DFT results

| Crystal | Space group | Case | Theory | Remark | Result |
|---|---|---|---|---|---|
| amorphous In-Ga-Zn oxide (In:Ga:Zn = 1:1:2) | - | O atom (neighbours Ga at 1.78 Å (which has 3 O), Zn at 1.96 Å (4 O), Zn at 2.02 Å (4 O); 3.41 Å from the defect) at an O vacancy (charge +2; the missing O was bonded to 1 In, 1 Ga and 2 Zn; nearest metals Zn at 2.4 Å, In at 2.5 Å, Zn at 2.7 Å, Zn at 2.9 Å and Ga at 3.0 Å) | r2SCAN | such values missed their lab check; a learned potential made the glass; includes a lasting rearrangement of the glass | electric quadrupole coupling constant C_Q of the O-17 nucleus 4.77 MHz; electric field gradient asymmetry parameter 0.64 |
| a-HfO2 with a surface OH coverage of 6.7 per nm² | - | reaction C3H7Cl2Si* + H2O → C3H8Cl2OSi + H* at a full inhibitor layer of trichloro(propyl)silane (bound by Si(nPr)Cl3 + H* → SiC3H7Cl2* + HCl; 2.5 per nm²), 1.19 nm² periodic slab, gas held at 10 Pa | transition-state theory on HSE06-D3(BJ)//r²SCAN+rVV10 | r2SCAN+rVV10 missed its lab check on layers' densities and losses; a higher saddle may lie on the way; a lower path may exist; one patch of a glass that a learned potential made; other bonds change too; with estimated vibrations | log k (base 10, k in s⁻¹) for the surface reaction from the adsorbed state at 250 °C -3.2 |
| wurtzite Al0.75Sc0.25N containing 8.33 at.% boron relative to total cations | - | (0001) epitaxial film, biaxial strain of 0%, alloy modelled by one Al32Sc12B4N48 SQS, spatially uniform P reversal passing through hexagonal BN-like layers | PBEsol | the same calculation in r2SCAN+rVV10 missed its lab check; real films switch at far lower fields | theoretical intrinsic coercivity from the steepest slope of the polarization-reversal path, forward 17.7 MV/cm; intrinsic coercive field for backward switching, from the steepest slope of the energy path 20.1 MV/cm |
| beta-Ga2O3 | No. 12 | zinc at the gallium position (ZnGa), charge +1, spin 1, on the Ga site with 4 O at a mean 1.84 Å, about Cs symmetry, nucleus: O with 2 Ga at 1.91 to 2.04 Å and 1 Zn at 2.01 Å, with the most spin, mean of 2 alike | r²SCAN on HSE06 geometries | in a test radical the isotropic part was over 25% off the all-electron value | ¹⁷O A_iso -49.0 MHz; ¹⁷O anisotropic hfi parameter (A∥ − a)/2 -49.2 MHz |
| Cr + Cr system (two neutral atoms in free space) | - | head-on impact, CM-frame energies, lowest electronic state obtained | scalar-relativistic MP2 | not checked against measurements | apsis of the collision at 100 eV 0.864 angstrom; apsis of the collision at 300 eV 0.685 angstrom; apsis of the collision at 1000 eV 0.507 angstrom; apsis of the collision at 3000 eV 0.3417 angstrom |
| Si2H6* → 2 SiH3* on Si-precovered Ir(111) (7.8 Si/nm²) | - | periodic surface cell of 1.03 square nanometres | harmonic transition-state theory on RPBE//rev-vdW-DF2 | - | log10 of the site-normalized backward rate constant in s⁻¹ at unit coverages, 300 °C -7.0; log10 of the reaction probability per gas-surface collision at 300 °C -13.8 |
| amorphous Al2O3 with 7.2 F atoms/nm² | - | F atom (bonded to C, and to Al of the surface) of intact adsorbed CHF3, surface concentration Γ = 0.90 nm⁻² | r²SCAN+rVV10 | one small patch, and a learned potential made the glass; the surface is metastable, as it has a lower form | F–C bond length 1.45 angstrom; d(F–Al_surf) 2.02 angstrom; z coordinate relative to the highest non-hydrogen atom of the slab without adsorbate 0.1 angstrom |
| InGaZnO4 in the amorphous state | - | O atom (bonded to 2 In and 1 Zn; to 2 In and 2 Zn without the defect; 3.07 Å from the defect) at an O vacancy (charge 0; the missing O was bonded to 1 In, 1 Ga and 2 Zn; nearest metals Ga at 1.7 Å, Zn at 1.8 Å, Zn at 2.3 Å, In at 2.4 Å and Zn at 3.2 Å) | r2SCAN | not checked against measurements; a learned potential made the glass; with the core hole its sign may differ | O 1s binding energy shift without final-state effects, relative to the O average in the defect-free film -0.59 eV; initial-state O 1s core-level binding energy shift relative to the same atom in the defect-free structure -0.25 eV |
| α-cristobalite SiO2(101) with 4.9 single silanols per nm² | - | band of the symmetric N-C stretch of CH3 bonded to N (mixed with the rock of CH3 bonded to N; 2 modes per cell) at the reacting site before the step O-Hf(C5H5)(NMe2)2* → O-HfH(C5H5)(NMe2)* + MeN=CH2 (earlier: HfCp(NMe2)3 binds at O-H and loses NMe2 as HNMe2), 1.6 nm² cell | r²SCAN+rVV10 | not checked against measurements | IIR per cell (E ⊥ surface) 11 km/mol |
| pristine Ru(0001) | - | reaction Ru(EtCp)2 → C14H17Ru* + H* (by C-H scission; Ru(EtCp)2 = bis(ethylcyclopentadienyl)ruthenium) at a full inhibitor layer of acetylacetone (enol) (bound by Hacac → C5H7O2* + ½ H2; 2.5 per nm²), less one molecule per cell,, 1.57 nm² periodic slab model | r²SCAN+rVV10 | not checked against measurements | apparent barrier (transition state vs. separated reactants) -0.38 eV; activation energy from the adsorbed state 0.74 eV; ΔE‡ shift of the TS level by the inhibitor (inhibited − uninhibited, best site on each) 1.91 eV; ΔE_rxn (separated reactants → adsorbed products) -1.13 eV |
| clean strained-Si (001) surface (2×1, +1.5% in-plane strain) | - | reaction C (second layer) + Si (top layer) → C (top layer) + Si (second layer) (direct exchange between the top two layers; the two bonded atoms swap places directly, with no adatom or vacancy to help), 2.44 nm² simulation cell | transition-state theory on r²SCAN+rVV10 | not checked against measurements | lg(k/s⁻¹), intermediate → TS, at 400 °C 1.9; lg(k/s⁻¹), intermediate → TS, at 600 °C 4.5; lg(k/s⁻¹), intermediate → TS, at 800 °C 6.1; lg(k/s⁻¹), intermediate → TS, at 1000 °C 7.3 |
| [Au(NH3)4]3+ in water | - | sq. planar, 2S + 1 = 1 | ωB97M-V/SMD//B3LYP-D4 with no outer waters | - | HOMO energy -13.469 eV; lowest unoccupied molecular orbital (LUMO) energy (state may be diffuse) -1.561 eV; ΔE_solv (continuum model) -1954.3 kJ mol⁻¹; dipole moment relative to the centre of mass 0.03 D |